Relaxed structures from a DFT study of Mo at the Σ9 (114)[1-10] symmetric tilt grain boundary in bcc W

They can include metastable forms and reference structures, such as a clean host or a free molecule. Learned potentials proposed many of the starting structures, and made any amorphous part.

A bicrystal and its third vector (MoW135), relaxed in r2SCAN:
136
Lattice="8.9633 0 0 0 9.507 -0.0003 0 -0.0009 26.0839" pbc="T T T"
W 3.361 2.419 0.054
W 7.843 2.419 0.054
W 1.121 7.171 0.054
W 5.602 7.172 0.054
W 1.121 4.505 0.336
W 5.602 4.506 0.335
W 3.361 9.259 0.335
W 7.843 9.259 0.335
W 1.121 1.887 1.447
W 5.602 1.887 1.447
W 3.361 6.641 1.447
W 7.843 6.641 1.447
W 3.361 4.043 2.116
W 7.843 4.043 2.116
W 1.121 8.796 2.116
W 5.602 8.796 2.116
W 3.361 1.348 2.862
W 7.843 1.348 2.862
W 1.121 6.101 2.862
W 5.602 6.101 2.862
W 1.121 3.48 3.602
W 5.602 3.48 3.602
W 3.361 8.234 3.602
W 7.843 8.234 3.602
W 1.121 0.819 4.365
W 5.602 0.819 4.365
W 3.361 5.573 4.366
W 7.843 5.573 4.366
W 3.361 2.944 5.093
W 7.843 2.944 5.093
W 1.121 7.697 5.093
W 5.602 7.697 5.093
W 3.361 0.304 5.842
W 7.843 0.304 5.842
W 1.121 5.057 5.843
W 5.602 5.057 5.842
W 1.121 2.419 6.596
W 5.602 2.418 6.596
W 3.361 7.172 6.596
W 7.843 7.172 6.596
W 3.361 4.529 7.344
W 7.843 4.529 7.345
W 1.121 9.283 7.345
W 5.602 9.283 7.344
W 3.361 1.897 8.08
W 7.843 1.897 8.08
W 5.602 6.65 8.08
W 1.121 6.65 8.08
W 1.121 4.019 8.821
W 5.602 4.018 8.82
W 3.362 8.772 8.82
W 7.843 8.772 8.82
W 1.121 1.355 9.586
W 5.602 1.355 9.586
W 3.361 6.108 9.586
W 7.843 6.108 9.586
W 3.361 3.488 10.349
W 7.844 3.488 10.35
W 1.121 8.241 10.349
W 5.602 8.24 10.348
W 3.365 0.78 11.022
W 7.84 0.78 11.022
W 1.121 5.535 11.029
W 5.602 5.532 11.023
W 1.121 2.955 11.739
W 5.602 2.955 11.738
W 3.364 7.706 11.737
W 7.84 7.706 11.737
W 3.364 2.336 13.097
W 7.84 2.336 13.097
W 1.121 7.1 13.097
W 5.602 7.085 13.096
Mo 1.121 0.236 13.389
W 5.602 0.245 13.375
W 3.356 5.001 13.377
W 7.849 5.001 13.377
W 1.121 2.866 14.49
W 5.602 2.865 14.49
W 3.365 7.616 14.491
W 7.84 7.616 14.491
W 3.364 0.709 15.161
W 7.84 0.709 15.161
W 1.121 5.464 15.155
W 5.602 5.461 15.16
W 3.361 3.403 15.904
W 7.844 3.403 15.904
W 1.121 8.156 15.905
W 5.602 8.155 15.906
W 1.121 1.272 16.645
W 5.602 1.27 16.644
W 3.361 6.024 16.645
W 7.843 6.024 16.645
W 1.121 3.932 17.408
W 5.602 3.932 17.408
W 3.361 8.686 17.408
W 7.843 8.686 17.408
W 3.361 1.807 18.136
W 7.843 1.807 18.136
W 1.121 6.561 18.136
W 5.602 6.56 18.136
W 3.361 4.447 18.885
W 7.843 4.447 18.885
W 1.121 9.201 18.885
W 5.602 9.201 18.885
W 1.121 2.333 19.639
W 5.602 2.332 19.638
W 3.361 7.086 19.639
W 7.843 7.086 19.639
W 3.361 0.222 20.387
W 7.843 0.222 20.387
W 1.121 4.975 20.387
W 5.602 4.975 20.387
W 3.361 2.854 21.123
W 7.843 2.854 21.123
W 1.121 7.608 21.123
W 5.602 7.608 21.123
W 1.121 0.733 21.863
W 5.602 0.733 21.863
W 3.361 5.486 21.863
W 7.843 5.486 21.863
W 1.121 3.397 22.628
W 5.602 3.396 22.628
W 3.361 8.15 22.629
W 7.843 8.15 22.629
W 3.361 1.262 23.392
W 7.843 1.262 23.392
W 1.121 6.016 23.391
W 5.602 6.016 23.392
W 3.361 3.972 24.067
W 7.843 3.972 24.067
W 1.121 8.726 24.067
W 5.602 8.726 24.067
W 1.121 1.798 24.78
W 5.602 1.798 24.78
W 3.361 6.551 24.78
W 7.843 6.551 24.78

A bicrystal and its third vector (MoW67), relaxed in r2SCAN:
68
Lattice="6.7224 -4.7535 0.0002 2.2408 4.7535 -0.0003 -0.0003 -0.0016 26.0872" pbc="T T T"
W 5.602 -2.332 0.056
W 3.362 2.421 0.055
W 3.361 -0.245 0.338
W 7.842 -0.244 0.335
W 1.121 1.89 1.448
W 5.603 1.89 1.448
W 1.121 -0.709 2.118
W 5.603 -0.709 2.118
W 5.603 -3.404 2.863
W 3.362 1.349 2.863
W 3.362 -1.271 3.604
W 7.843 -1.271 3.604
W 1.121 0.821 4.366
W 5.603 0.821 4.366
W 5.603 -1.809 5.094
W 3.362 2.945 5.094
W 3.362 0.305 5.844
W 7.844 0.305 5.843
W 3.362 -2.333 6.597
W 7.844 -2.334 6.597
W 1.122 -0.224 7.346
W 5.603 -0.224 7.346
W 5.604 -2.856 8.081
W 3.362 1.897 8.081
W 3.362 -0.734 8.823
W 7.844 -0.735 8.821
W 1.122 1.355 9.587
W 5.603 1.355 9.587
W 5.603 -1.266 10.35
W 3.362 3.488 10.35
W 3.366 0.784 11.028
W 7.841 0.78 11.023
W 3.366 -1.799 11.74
W 7.841 -1.8 11.74
W 5.601 -2.419 13.1
W 3.366 2.349 13.1
Mo 1.129 0.236 13.394
W 5.599 0.246 13.377
W 3.367 -1.891 14.495
W 7.84 -1.89 14.494
W 3.365 0.712 15.161
W 7.842 0.708 15.166
W 5.604 -1.351 15.909
W 3.362 3.404 15.908
W 1.122 1.272 16.649
W 5.603 1.27 16.648
W 3.362 -0.82 17.411
W 7.844 -0.82 17.412
W 5.603 -2.945 18.14
W 3.362 1.808 18.14
W 1.121 -0.305 18.889
W 5.603 -0.305 18.889
W 1.121 2.333 19.643
W 5.603 2.334 19.642
W 3.362 0.224 20.39
W 7.843 0.223 20.391
W 5.602 -1.898 21.127
W 3.362 2.856 21.127
W 1.121 0.735 21.867
W 5.603 0.735 21.867
W 3.362 -1.355 22.632
W 7.843 -1.355 22.632
W 5.603 -3.49 23.396
W 3.362 1.264 23.395
W 1.121 -0.78 24.072
W 5.602 -0.78 24.072
W 1.12 1.8 24.785
W 5.602 1.8 24.784

A bicrystal and its third vector (MoW33), relaxed in r2SCAN:
34
Lattice="4.4816 0 0 -2.2408 4.7535 -0.0006 -0.0002 -0.0034 26.098" pbc="T T T"
W -1.121 2.42 0.055
W 1.12 4.514 0.351
W 1.12 1.892 1.45
W -1.121 4.045 2.119
W 3.361 1.35 2.865
W 1.12 3.483 3.605
W 1.12 0.822 4.368
W -1.121 2.947 5.095
W 3.361 0.307 5.845
W 1.12 2.422 6.598
W -1.121 4.532 7.346
W 3.361 1.9 8.08
W 1.12 4.022 8.823
W 1.12 1.359 9.59
W -1.121 3.489 10.353
W 3.361 0.789 11.022
W 1.12 2.957 11.742
W 3.36 2.35 13.105
Mo 1.119 0.229 13.415
W 1.119 2.856 14.503
W 3.36 0.707 15.171
W -1.121 3.397 15.918
W 1.119 1.266 16.657
W 1.119 3.929 17.419
W 3.36 1.802 18.148
W -1.121 4.442 18.898
W 1.119 2.329 19.651
W 3.36 0.218 20.398
W -1.121 2.849 21.134
W 1.119 0.728 21.875
W 1.119 3.391 22.641
W 3.36 1.257 23.406
W -1.121 3.966 24.076
W 1.119 1.794 24.793
